Calculated properties

crystal & case & functional & distance of the Sr atom from the lattice site, charge +2 [Å] \\
\hline
hexagonal La$_2$O$_3$ & Sr substitutional on La & DD-RSH-CAM & 0.19 \\